Computed values

Within optB88-vdW//rev-vdW-DF2, an adlayer of Cp on Si-terminated C54-TiSi2(111) (1.36 nm² cell) (remark: not checked against measurements) is found to have a mean formation energy per adsorbate at 1.5 per nm², against CH₄(g) and H₂(g) of 5.40 eV, a mean formation energy per adsorbate at 2.2 per nm², against CH₄(g) and H₂(g) of 5.46 eV, a mean formation energy per adsorbate at 2.9 per nm², against CH₄(g) and H₂(g) of 5.48 eV, a mean formation energy per adsorbate at 3.7 per nm², against CH₄(g) and H₂(g) of 5.56 eV and a mean formation energy per adsorbate at 4.4 per nm², against CH₄(g) and H₂(g) of 5.68 eV.
Within rev-vdW-DF2, CH adsorbed on Ru(10-11) (supercell area of 0.93 nm²) is found to have a mean formation energy per adsorbate at 1.1 per nm², against CH₄(g) and H₂(g) of -0.05 eV, a mean formation energy per adsorbate at 4.3 per nm², against CH₄(g) and H₂(g) of 0.07 eV, a mean formation energy per adsorbate at 7.6 per nm², against CH₄(g) and H₂(g) of 0.30 eV, a mean formation energy per adsorbate at 9.7 per nm², against CH₄(g) and H₂(g) of 0.41 eV, a mean formation energy per adsorbate at 11.9 per nm², against CH₄(g) and H₂(g) of 0.54 eV and a mean formation energy per adsorbate at 15.1 per nm², against CH₄(g) and H₂(g) of 0.78 eV.
the (CH₃)₃CN adlayer on the Si-terminated (10-11) surface of hexagonal MoSi₂ (supercell area of 1.78 nm²) was studied in r2SCAN+rVV10//rev-vdW-DF2 (remark: not checked against measurements), where its ΔEf per adsorbate at θ = 0.6 nm⁻² (ref. CH₄(g), NH₃(g), H₂(g)) equals 2.04 eV, its ΔEf per adsorbate at θ = 1.1 nm⁻² (ref. CH₄(g), NH₃(g), H₂(g)) equals 2.04 eV, its ΔEf per adsorbate at θ = 1.7 nm⁻² (ref. CH₄(g), NH₃(g), H₂(g)) equals 2.02 eV, its ΔEf per adsorbate at θ = 2.2 nm⁻² (ref. CH₄(g), NH₃(g), H₂(g)) equals 2.02 eV, its ΔEf per adsorbate at θ = 2.8 nm⁻² (ref. CH₄(g), NH₃(g), H₂(g)) equals 2.13 eV and its ΔEf per adsorbate at θ = 3.4 nm⁻² (ref. CH₄(g), NH₃(g), H₂(g)) equals 2.33 eV.
Within optB88-vdW//rev-vdW-DF2, an adlayer of SiH on Mo(111) (1.2 nm² cell) is found to have a mean formation energy per adsorbate at 13.3 per nm², against SiH₄(g) and H₂(g) of -1.15 eV and a mean formation energy per adsorbate at 14.1 per nm², against SiH₄(g) and H₂(g) of -1.05 eV.
atomic hydrogen adsorbed as a layer on Si-terminated CoSi₂(111) (supercell area of 1.12 nm²) was studied in rev-vdW-DF2 (remark: not checked against measurements; lies above a mixture of thinner and denser layers in rev-vdW-DF2), where its mean energy of formation per adsorbate from H₂(g) at 8.1 per nm² equals -0.27 eV.
CHC adsorbed on Rh(111) (supercell area of 1.01 nm²) was studied in optB88-vdW//rev-vdW-DF2 (remark: the surface itself rearranges), where its mean formation energy per adsorbate at 9.9 per nm², against CH₄(g) and H₂(g) equals 3.52 eV.
Within rev-vdW-DF2, an adlayer of SiH on Ni/Si-terminated NiSi(010) (axes b < a < c) (1.16 nm² cell) (remark: not checked against measurements; a forced packing, past saturation) is found to have a mean formation energy per adsorbate at 14.7 per nm², against SiH₄(g) and H₂(g) of -0.22 eV.